Simulation summary

[r²SCAN] non-polar Pbcn phase of HfO2 with 6.25% of the cations replaced by In and 6.25% by Nb, zero external stress, random alloy modelled by one Hf28In2Nb2O64 SQS (remark: not checked against measurements): pseudocubic short-axis length = 4.898 Å, intermediate pseudocubic lattice parameter = 5.218 Å, longest cell edge in the pseudocubic setting = 5.746 Å
[r2SCAN+rVV10] monoclinic ZrO2, space group P21/c, doped with lutetium (6.25% of cation sites) and containing 1.56% compensating oxygen vacancies, polar-phase (001) in-plane lattice, ε_∥ = +2%, this phase in its lowest-energy epitaxial orientation, single quasirandom Zr30Lu2O63 supercell (remark: not checked against measurements): pseudocubic short-axis length = 5.168 Å, intermediate pseudocubic lattice parameter = 5.172 Å, longest cell edge in the pseudocubic setting = 5.380 Å
[r²SCAN] tetragonal (P42/nmc) Hf0.5Zr0.5O2 with Ga on 3.12% of the cation sites and Ta on 3.12% of the cation sites, stress-free, one quasi-random Hf15Zr15GaTaO64 cell (remark: not checked against measurements): pseudocubic short-axis length = 5.069 Å, intermediate pseudocubic lattice parameter = 5.070 Å, longest cell edge in the pseudocubic setting = 5.220 Å
[r2SCAN+rVV10] monoclinic (P21/c) HfO2 with La on 6.25% of the cation sites and W on 3.12% of the cation sites, stress-free, one quasi-random Hf29La2WO64 cell (remark: not checked against measurements): pseudocubic short-axis length = 5.128 Å, intermediate pseudocubic lattice parameter = 5.218 Å, longest cell edge in the pseudocubic setting = 5.284 Å
[r2SCAN+rVV10] HfO2, tetragonal, S.G. P42/nmc, 25% of cation sites occupied by Zr, zero external stress, random alloy modelled by one Hf24Zr8O64 SQS: pseudocubic short-axis length = 5.055 Å, intermediate pseudocubic lattice parameter = 5.055 Å, longest cell edge in the pseudocubic setting = 5.184 Å
[LDA] Ca:HfO2 in the antipolar Pbca phase, 3.12 cation% Ca, with compensating V_O on 1.56% of O sites, polar-phase (001) in-plane lattice, ε_∥ = -3%, this phase in its lowest-energy epitaxial orientation, single quasirandom Hf31CaO63 supercell (remark: not checked against measurements): pseudocubic short-axis length = 4.831 Å, intermediate pseudocubic lattice parameter = 5.030 Å, longest cell edge in the pseudocubic setting = 5.231 Å
[r2SCAN+rVV10] HfO2, tetragonal, S.G. P42/nmc, 6.25% of cation sites occupied by Ti, zero external stress, random alloy modelled by one Hf30Ti2O64 SQS (remark: not checked against measurements): pseudocubic short-axis length = 5.045 Å, intermediate pseudocubic lattice parameter = 5.045 Å, longest cell edge in the pseudocubic setting = 5.187 Å
[r2SCAN+rVV10] vacancy-containing Hf0.75Zr0.25O2, antipolar o-phase (Pbca), 3.12% of O lattice sites unoccupied without compensation, zero external stress, random alloy modelled by one Hf24Zr8O62 SQS (remark: not checked against measurements): pseudocubic short-axis length = 5.002 Å, intermediate pseudocubic lattice parameter = 5.038 Å, longest cell edge in the pseudocubic setting = 5.228 Å
[r²SCAN] Al:ZrO2 in the antipolar Pbca phase, 6.25 cation% Al, with compensating V_O on 1.56% of O sites, polar-phase (001) in-plane lattice, ε_∥ = +1%, this phase in its lowest-energy epitaxial orientation, single quasirandom Zr30Al2O63 supercell (remark: not checked against measurements): pseudocubic short-axis length = 4.989 Å, intermediate pseudocubic lattice parameter = 5.105 Å, longest cell edge in the pseudocubic setting = 5.329 Å
[r2SCAN+rVV10] Hf0.5Zr0.5O2, tetragonal, S.G. P42/nmc, 3.12% of cation sites occupied by Ce, zero external stress, random alloy modelled by one Zr16Hf15CeO64 SQS: pseudocubic short-axis length = 5.075 Å, intermediate pseudocubic lattice parameter = 5.077 Å, longest cell edge in the pseudocubic setting = 5.199 Å
[r2SCAN+rVV10] t-Hf0.5Zr0.5O2:Al (P42/nmc) with 6.25% Al on the cation sublattice and 1.56% charge-compensating V_O on the O sublattice, polar-phase (111) in-plane lattice, ε_∥ = +1%, this phase in its lowest-energy epitaxial orientation, single quasirandom Hf15Zr15Al2O63 supercell (remark: not checked against measurements; the tetragonal cell is distorted, and is tetragonal only on average): pseudocubic short-axis length = 5.056 Å, intermediate pseudocubic lattice parameter = 5.057 Å, longest cell edge in the pseudocubic setting = 5.206 Å
[GGA-PBEsol] tetragonal (P42/nmc) ZrO2 with La on 6.25% of the cation sites, compensating vacancies on 1.56% of the O sites and uncompensated vacancies on 1.56% of the O sites, stress-free, one quasi-random Zr30La2O62 cell (remark: not checked against measurements): pseudocubic short-axis length = 5.100 Å, intermediate pseudocubic lattice parameter = 5.108 Å, longest cell edge in the pseudocubic setting = 5.199 Å
[LDA] monoclinic ZrO2 (space group P21/c) in which lanthanum substitutes for 12.5% of the cations, filling one by one consecutive cation layers normal to b of the polar phase, and 3.12% of the oxygen sites are left empty to compensate, fully relaxed Zr28La4O62 supercell (remark: not checked against measurements): pseudocubic short-axis length = 5.162 Å, intermediate pseudocubic lattice parameter = 5.204 Å, longest cell edge in the pseudocubic setting = 5.276 Å
[r²SCAN] P21/c monoclinic phase of ZrO2 with Ge dopants occupying 6.25% of cation sites, polar-phase (001) in-plane lattice, ε_∥ = +2%, this phase in its lowest-energy epitaxial orientation, single quasirandom Zr30Ge2O64 supercell (remark: not checked against measurements): pseudocubic short-axis length = 5.130 Å, intermediate pseudocubic lattice parameter = 5.154 Å, longest cell edge in the pseudocubic setting = 5.425 Å
[r²SCAN] polar orthorhombic (Pca21) ZrO2 with Ti on 6.25% of the cation sites, clamped to the polar phase's (001) plane at +3% biaxial strain, in its own lowest orientation, one quasi-random Zr30Ti2O64 cell (remark: not checked against measurements): pseudocubic short-axis length = 4.983 Å, intermediate pseudocubic lattice parameter = 5.204 Å, longest cell edge in the pseudocubic setting = 5.446 Å
[r²SCAN] P21/c monoclinic phase of Hf0.5Zr0.5O2 with Si dopants occupying 6.25% of cation sites, polar-phase (001) in-plane lattice, ε_∥ = -3%, this phase in its lowest-energy epitaxial orientation, single quasirandom Hf15Zr15Si2O64 supercell (remark: not checked against measurements; the monoclinic phase is strongly distorted): pseudocubic short-axis length = 4.883 Å, intermediate pseudocubic lattice parameter = 5.160 Å, longest cell edge in the pseudocubic setting = 5.459 Å
[LDA] Y,Nb co-doped antipolar orthorhombic Pbca ZrO2 with 6.25% Y and 6.25% Nb on the cation sites, zero external stress, random alloy modelled by one Zr28Y2Nb2O64 SQS (remark: not checked against measurements): pseudocubic short-axis length = 4.994 Å, intermediate pseudocubic lattice parameter = 5.038 Å, longest cell edge in the pseudocubic setting = 5.212 Å
[r2SCAN+rVV10] Hf0.5Zr0.5O2 in the monoclinic P21/c phase with cation-site fractions of 12.5% Gd and 6.25% Ge and a compensating O-site vacancy fraction of 3.12%, zero external stress, random alloy modelled by one Hf13Zr13Gd4Ge2O62 SQS (remark: not checked against measurements): pseudocubic short-axis length = 5.177 Å, intermediate pseudocubic lattice parameter = 5.182 Å, longest cell edge in the pseudocubic setting = 5.333 Å
[LDA] Hf0.5Zr0.5O2, tetragonal, S.G. P42/nmc, 6.25% of cation sites occupied by Ce, polar-phase (111) in-plane lattice, ε_∥ = -2%, this phase in its lowest-energy epitaxial orientation, single quasirandom Hf15Zr15Ce2O64 supercell (remark: not checked against measurements; the tetragonal cell is distorted, and is tetragonal only on average): pseudocubic short-axis length = 5.078 Å, intermediate pseudocubic lattice parameter = 5.084 Å, longest cell edge in the pseudocubic setting = 5.206 Å
[LDA] tetragonal (P42/nmc) HfO2 with Si on 3.12% of the cation sites and Ti on 3.12% of the cation sites, stress-free, one quasi-random Hf30SiTiO64 cell (remark: not checked against measurements; the tetragonal cell is distorted, and is tetragonal only on average): pseudocubic short-axis length = 4.999 Å, intermediate pseudocubic lattice parameter = 5.001 Å, longest cell edge in the pseudocubic setting = 5.117 Å
[GGA-PBEsol] t-Hf0.5Zr0.5O2:Sr (P42/nmc) with 3.12% Sr on the cation sublattice and 1.56% charge-compensating V_O on the O sublattice, polar-phase (111) in-plane lattice, ε_∥ = 0%, this phase in its lowest-energy epitaxial orientation, single quasirandom Zr16Hf15SrO63 supercell (remark: not checked against measurements): pseudocubic short-axis length = 5.075 Å, intermediate pseudocubic lattice parameter = 5.077 Å, longest cell edge in the pseudocubic setting = 5.175 Å
[GGA-PBEsol] tetragonal (P42/nmc) ZrO2 co-doped with La on 6.25% and Ge on 3.12% of the cation sites, with compensating vacancies on 1.56% of the O sites, zero external stress, random alloy modelled by one Zr29La2GeO63 SQS (remark: not checked against measurements): pseudocubic short-axis length = 5.108 Å, intermediate pseudocubic lattice parameter = 5.115 Å, longest cell edge in the pseudocubic setting = 5.183 Å
[r2SCAN+rVV10] Be:ZrO2 in the antipolar Pbca phase, 6.25 cation% Be, with compensating V_O on 3.12% of O sites, zero external stress, random alloy modelled by one Zr30Be2O62 SQS (remark: not checked against measurements): pseudocubic short-axis length = 5.050 Å, intermediate pseudocubic lattice parameter = 5.102 Å, longest cell edge in the pseudocubic setting = 5.226 Å
[GGA-PBEsol] HfO2 (Pca2₁) doped with Si at 6.25% of the cation sublattice, polar-phase (001) in-plane lattice, ε_∥ = +1%, this phase in its lowest-energy epitaxial orientation, single quasirandom Hf30Si2O64 supercell (remark: not checked against measurements): pseudocubic short-axis length = 4.963 Å, intermediate pseudocubic lattice parameter = 5.038 Å, longest cell edge in the pseudocubic setting = 5.317 Å